Computed values

* aqueous [Sn(H3SiO4)(OH)(H2O)2], seesaw, singlet, ligand bound by 1 O, protonated at O ×3; ligand, in any protonation state: silicate: ωB97M-V/SMD//B3LYP-D4 with 12 explicit outer waters net IAO charge on the outer-sphere waters -0.03 e